## amorphous SiO2 with 4.1 OH per nm², reaction O-[C6H12BO2]* + MoO2Cl2 → O-MoOCl2(O[C6H12BO2])* at a full inhibitor layer of pinacolborane (bound by HBpin + H* → BC6H12O2* + H2; 2.8 per nm²), less one molecule per cell,, 1.45 nm² cell, gas at 10 Pa
transition-state theory on rev-vdW-DF2//r2SCAN+rVV10 results
remark: not checked against measurements; one patch of a glass that a learned potential made; the slab has a lower form; with estimated vibrations
log10[k(400 °C)/s⁻¹] for the adsorbed precursor state reacting: 1.1

## OH-terminated amorphous Al$_{2}$O$_{3}$ (7.2 OH nm⁻²), reaction WOCl4 → WOCl3* + Cl* (with one of the surface's O pulled off it and onto the W in the product's settled form), 1.11 nm² supercell, gas pressure 10 Pa
transition-state theory on HSE06-D3(BJ)//r2SCAN+rVV10 results
remark: r2SCAN+rVV10 missed its lab check on sticking probabilities; a higher saddle may lie on the way; includes a surface proton's move; one patch of a glass that a learned potential made; other bonds change too; the slab has a lower form; with estimated vibrations
log10[k(250 °C)/s⁻¹] for the adsorbed precursor state reacting: 6.6

## amorphous Si$_{3}$N$_{4}$ with surface densities of 4.3 NH$_{2}$ and 4.3 NH per nm², reaction [C2H3O2]* + HfCp2Me2 → Me* + [C2H3O2]Hf(C5H5)2Me (HfCp2Me2 = bis(cyclopentadienyl)dimethylhafnium) at a full inhibitor layer of acetic acid (bound by AcOH + NH2* → C2H3O2* + NH3; 4.3 per nm²), 1.16 nm² supercell, gas pressure 10 Pa
transition-state theory on rev-vdW-DF2//r2SCAN+rVV10 results
remark: not checked against measurements; from a constrained structure, not a true saddle; its edge-sharing tetrahedra may be unusually reactive; one patch of a glass that a learned potential made; other bonds change too; the slab has a lower form; the true top may be higher; with estimated vibrations
log10[k(250 °C)/s⁻¹] for the adsorbed precursor state reacting: -13.0

## Ru (0001), bare, reaction HfCp(NMe2)3 → Hf(C5H5)(NMe2)2* + NMe2* (HfCp(NMe2)3 = (cyclopentadienyl)tris(dimethylamido)hafnium) at a full inhibitor layer of (dimethylamino)trimethylsilane (bound by SiMe3(NMe2) → SiC5H14N* + ½ H2; 1.9 per nm²), 1.57 nm² supercell, gas pressure 10 Pa
transition-state theory on rev-vdW-DF2//r2SCAN+rVV10 results
remark: not checked against measurements; from a constrained structure, not a true saddle; the inhibitors move aside, over an unknown barrier; with estimated vibrations
log10[k(250 °C)/s⁻¹] for the adsorbed precursor state reacting: -7.3

## amorphous HfO2 with 6.7 OH per nm², reaction Ru(tmm)(CO)3 → Ru(tmm)(CO)2* + CO (Ru(tmm)(CO)3 = tricarbonyl(trimethylenemethane)ruthenium) at a full inhibitor layer of butylphosphonic acid (bound by BuPO3H2 + OH* → PC4H10O3* + H2O; 3.3 per nm²), 1.19 nm² cell, gas at 10 Pa
transition-state theory on rev-vdW-DF2//r2SCAN+rVV10 results
remark: not checked against measurements; a higher saddle may lie on the way; an unconfirmed saddle; an upper limit; one patch of a glass that a learned potential made; with estimated vibrations
log10[k(250 °C)/s⁻¹] for the adsorbed precursor state reacting: -19.0

## W (110), bare, reaction Ru(EtCp)2 → Ru(EtCp)* + EtCp* (Ru(EtCp)2 = bis(ethylcyclopentadienyl)ruthenium) at a full inhibitor layer of butylphosphonic acid (bound by BuPO3H2 → PC4H10O3* + ½ H2; 5.4 per nm²), less one molecule per cell,, 1.48 nm² supercell, gas pressure 10 Pa
transition-state theory on rev-vdW-DF2//r2SCAN+rVV10 results
remark: not checked against measurements; from a constrained structure, not a true saddle; the inhibitors move aside, over an unknown barrier; the reference layer relaxed to a lower form; with estimated vibrations
log10[k(250 °C)/s⁻¹] for the adsorbed precursor state reacting: -79.1